DFT results

* Sr₂SiS₄ (P2₁/m): an optimally tuned hybrid (PBE-based, with a spin-orbit correction) calculated excess of the least direct gap over the band gap, by the optimally tuned hybrid 0.21 eV